r2SCAN+rVV10//rev-vdW-DF2 predicts that the reaction Mo((CH3)3CN)2(N(CH3)2)2(g) + NH3(g) → Mo(s) + 5 HCN(g) + 7 CH4(g) (remark: this method missed its lab check, putting depositions too far uphill) has a reaction energy without zero-point or thermal corrections of 5.93 eV, a reaction free energy ΔG(T = 200 °C, pi = 1 bar for each gas) of -2.04 eV, a reaction free energy ΔG(T = 300 °C, pi = 1 bar for each gas) of -3.51 eV and a reaction free energy ΔG(T = 400 °C, pi = 1 bar for each gas) of -4.96 eV.
r2SCAN+rVV10//rev-vdW-DF2 gives the reaction Ru(acac)2(CO)2(g) + 6 HCOOH(g) → Ru(s) + 18 CO(g) + 13 H2(g) (acac: acetylacetonate) (remark: this method missed its lab check, putting depositions too far uphill) a reaction energy without zero-point or thermal corrections of 25.55 eV, a reaction free energy ΔG(T = 200 °C, pi = 1 bar for each gas) of 5.80 eV, a reaction free energy ΔG(T = 300 °C, pi = 1 bar for each gas) of 2.45 eV and a reaction free energy ΔG(T = 400 °C, pi = 1 bar for each gas) of -0.91 eV.